HSE06 on r2SCAN geometries predicts that a Zn atom (bonded to 4 O at 1.95 to 2.01 Å) in non-crystalline In-Zn oxide of metal composition In:Zn = 1:5 (quenched, defect-free, sample ID 4) (remark: such values missed their lab check; a learned potential made the glass) has a quadrupole coupling C_Q of ⁶⁷Zn of 15.8 MHz. HSE06 on r2SCAN geometries gives a Zn atom (neighbours O at 1.90, 1.94, 1.98 and 2.11 Å; nearest metal Zn at 2.92 Å; 2.33 Å from the defect) at interstitial H (charge +1; as a hydroxyl; nearest metals Zn at 2.3 Å, Zn at 2.4 Å, Zn at 2.4 Å, Ga at 2.6 Å and Zn at 3.1 Å) in non-crystalline Ga-Zn oxide of metal composition Ga:Zn = 1:5 (remark: such values missed their lab check; a learned potential made the glass; includes a lasting rearrangement of the glass) a quadrupole coupling C_Q of ⁶⁷Zn of 22.0 MHz and a field-gradient asymmetry η of 0.79. LAK on r2SCAN geometries predicts that a Zn atom (bonded to 5 O; 2.71 Å from the defect) at interstitial H (charge +1; as a hydroxyl; nearest metals Zn at 2.5 Å, Zn at 2.5 Å, Zn at 2.7 Å, Zn at 2.7 Å and In at 2.8 Å) in amorphous In-Zn oxide (In:Zn = 1:2) (remark: such values missed their lab check; a learned potential made the glass) has a quadrupole coupling C_Q of ⁶⁷Zn of 25.2 MHz. HSE06 on r2SCAN geometries gives a Zn atom (bonded to 4 O; 3.49 Å from the defect) at an O vacancy (charge 0; the missing O was bonded to 1 Ga and 3 Zn; nearest metals Zn at 1.6 Å, Zn at 1.7 Å, Ga at 1.8 Å, Zn at 2.3 Å and Zn at 3.5 Å) in non-crystalline Ga-Zn oxide of metal composition Ga:Zn = 1:2 (remark: such values missed their lab check; a learned potential made the glass) a quadrupole coupling C_Q of ⁶⁷Zn of -22.7 MHz.